First-principles data

1. uranyl fluoride in R-3m, #166, atomically thin sheet, 4L: HISS calculated E_g^dir 6.433 eV, harmonic mean of the directional hole effective masses 5.687 mₑ
2. La4MnOS6 in P63mc, neutral S vacancy (5-fold site), 24-atom cell: LDA+U (remark: not the ground state) cell spin magnetic moment 10 Bohr magnetons, highest spin magnetic moment among all atomic sites 4.477 Bohr magnetons
3. WMoSeTe3 in Pmn21, sheet, 2 layers: HSEsol (remark: doubtful) electron affinity (EA) 4.18 eV
4. CsNa2TaS4 in I-42m, #121: MACE-MPA-0 (machine-learned potential) mean atomic volume 30.7 A^3/atom
5. Ag2CdSiSSe3 in Cm, #8: PBEsol calculated bandgap 0.42 eV
6. RhCu5 in Cmmm, #65: PBEsol mean atomic volume 11.8 A^3/atom
7. Sc8C5 in C2/m, #12, neutral scandium monovacancy (V_{Sc}) (site 3 of 3), 26-atom simulation cell: r2SCAN+D3(BJ)-ATM near-Fermi-level density of states (DOS, window half-width ≈ 0.4 eV) 0.357 states/eV per atom
8. CsHgFCl2 in P21/m, (010) surface, 6.7 Å film: sX-LDA (remark: doubtful: the cells may differ in a second way, such as a distortion that only some of them made, so their differences needn't come from the stated change) calculated E_g^dir 4.319 eV